Simulation summary

Q: What does r2SCAN give for Zr2CuZn16 [R3m]?
A: The calculated band gap is 0.00 eV.

Q: What does HSE06 give for Mn2SmO5 [#55] (remark: 4f levels left out)?
A: The calculated band gap is 3.10 eV.

Task: estimate the HSE06 result for ZrNp2Rb3S6 [#12].
Answer: calculated band gap 0.16 eV

Q: What does GW (G₀W₀@HSE06) give for BaCaZnBi2 [Cmc21]?
A: The calculated band gap is 0.57 eV.